DFT results

Crystal; Space group; Functional; Remark; Energy of mixing from Mg4STe3 and Zn4STe3 in the Pmm2 structure [meV/atom]
orthorhombic MgZn₃STe₃; No. 25; DFT-HSE06; doubtful: it includes the strain energy of another functional's geometry; -19.24